| Crystal | Symmetry | Theory | Result |
|---|---|---|---|
| Ba2Pt3 | Cmce | DFT (r2SCAN) | electrons per atom (filled shells, Ba 5p) 6.0; band centre from the Fermi level (filled shells, Ba 5p) -13.91 eV; electrons per atom (filled shells, Pt 5d) 9.3; band centre from the Fermi level (filled shells, Pt 5d) -3.00 eV |
| BaNd₂S₅Zn | I4/mcm, #140 | DFT (r2SCAN) | electrons per atom (filled shells, Ba 5p) 6.0; band centre from the valence band top (filled shells, Ba 5p) -12.43 eV; electrons per atom (filled shells, Nd 5d) 1.8; electrons per atom (filled shells, Zn 3d) 10; band centre from the valence band top (filled shells, Zn 3d) -6.58 eV; electrons per atom (filled shells, S 3p) 5.0 |
| Rb5Sb2Br2 | Cmce | r²SCAN+rVV10 | electrons per atom (filled shells, Rb 4p) 6.0; band centre from the Fermi level (filled shells, Rb 4p) -12.27 eV; electrons per atom (filled shells, Sb 5s) 1.7; band centre from the Fermi level (filled shells, Sb 5s) -8.28 eV; electrons per atom (filled shells, Sb 5p) 4.1; band centre from the Fermi level (filled shells, Sb 5p) -1.35 eV |
| AuF₃O₉S₃ | P2₁/c, #14 | r²SCAN+rVV10 | electrons per atom (filled shells, F 2p) 5.4; band centre from the valence band top (filled shells, F 2p) -4.85 eV |
| RbAgMgS2 | Cmme | r²SCAN+rVV10 | electrons per atom (filled shells, Rb 4p) 6.0; band centre from the valence band top (filled shells, Rb 4p) -10.83 eV; electrons per atom (filled shells, Ag 4d) 9.8; band centre from the valence band top (filled shells, Ag 4d) -3.65 eV; electrons per atom (filled shells, S 3p) 5.2; band centre from the valence band top (filled shells, S 3p) -2.10 eV |
| Ga₂Zn₃Zr₃ | Cmcm, #63 | DFT (r2SCAN) | electrons per atom (filled shells, Ga 4p) 3.0; band centre from the Fermi level (filled shells, Ga 4p) -2.61 eV |
| C₁₈H₂₀N₂O₆S₂ | C2, #5 | r²SCAN+rVV10 | electrons per atom (filled shells, C 2p) 2.6; band centre from the valence band top (filled shells, C 2p) -5.60 eV; electrons per atom (filled shells, H 1s) 0.6; band centre from the valence band top (filled shells, H 1s) -5.82 eV; electrons per atom (filled shells, O 2p) 4.7; band centre from the valence band top (filled shells, O 2p) -4.05 eV |
| Ba2BiTaO6 | R-3 | DFT (r2SCAN) | electrons per atom (filled shells, Ba 5p) 5.9; band centre from the valence band top (filled shells, Ba 5p) -11.93 eV; electrons per atom (filled shells, Bi 6s) 1.8; band centre from the valence band top (filled shells, Bi 6s) -8.43 eV; electrons per atom (filled shells, Bi 6p) 1.3; band centre from the valence band top (filled shells, Bi 6p) -4.79 eV |
| Ca2Pd2AgIn5 | P4/mbm | DFT (r2SCAN) | electrons per atom (filled shells, Pd 4d) 9.4; band centre from the Fermi level (filled shells, Pd 4d) -3.21 eV; electrons per atom (filled shells, Ag 4d) 9.8; band centre from the Fermi level (filled shells, Ag 4d) -4.84 eV; electrons per atom (filled shells, In 5s) 1.2; band centre from the Fermi level (filled shells, In 5s) -5.65 eV |
| NaLiTi3O7 | Fmmm | DFT (r2SCAN) | electrons per atom (filled shells, Ti 3d) 2.0; band centre from the valence band top (filled shells, Ti 3d) -3.00 eV; electrons per atom (filled shells, O 2p) 4.9; band centre from the valence band top (filled shells, O 2p) -2.08 eV |
| AgBr₈Mn₂Rb₃ | P-3m1, #164 | r²SCAN+U+rVV10 | electrons per atom (filled shells, Br 4p) 5.7; band centre from the valence band top (filled shells, Br 4p) -2.07 eV |
| Co₇Ga | Fm-3m, #225 | DFT (r2SCAN) | electrons per atom (filled shells, Co 3d) 7.8; band centre from the Fermi level (filled shells, Co 3d) -2.70 eV; electrons per atom (filled shells, Ga 4s) 1.3; band centre from the Fermi level (filled shells, Ga 4s) -8.10 eV; electrons per atom (filled shells, Ga 4p) 2.8; band centre from the Fermi level (filled shells, Ga 4p) -4.63 eV |
| Co₂GePY | I4mm, #107 | DFT (r2SCAN) | electrons per atom (filled shells, Y 4d) 2.2; band centre from the Fermi level (filled shells, Y 4d) -3.11 eV; electrons per atom (filled shells, Co 3d) 8.0; band centre from the Fermi level (filled shells, Co 3d) -1.99 eV; electrons per atom (filled shells, Ge 4s) 1.4; band centre from the Fermi level (filled shells, Ge 4s) -9.46 eV |
| GePd₃Pt | C2/m, #12 | DFT (r2SCAN) | electrons per atom (filled shells, Ge 4p) 2.6; band centre from the Fermi level (filled shells, Ge 4p) -4.87 eV |
| AlCs₂LiP₂ | Ibam, #72 | r²SCAN+rVV10 | electrons per atom (filled shells, Cs 5p) 5.9; band centre from the valence band top (filled shells, Cs 5p) -9.49 eV; electrons per atom (filled shells, Al 3p) 1.9; electrons per atom (filled shells, P 3p) 4.5; band centre from the valence band top (filled shells, P 3p) -1.49 eV |
| BaCoGe₂Ni | I-4m2, #119 | DFT (r2SCAN) | electrons per atom (filled shells, Ba 5p) 6.0; band centre from the Fermi level (filled shells, Ba 5p) -13.67 eV; electrons per atom (filled shells, Co 3d) 7.9; band centre from the Fermi level (filled shells, Co 3d) -2.27 eV; electrons per atom (filled shells, Ni 3d) 8.9; band centre from the Fermi level (filled shells, Ni 3d) -2.13 eV |